Calculated properties

- LaCo2AsN (Cmcm), (100) surface, 3.7 Å film: PBEsol+DMFT largest paramagnetic-state d-shell local moment at long times 0.651 μ_B, largest equal-time local magnetic moment of any d shell 1.587 μ_B, quasi-particle mass in units of the bare band mass 2.066
- SnSi₃C₂Ge₂ (P3m1): r2SCAN V/N 17 Å3/atom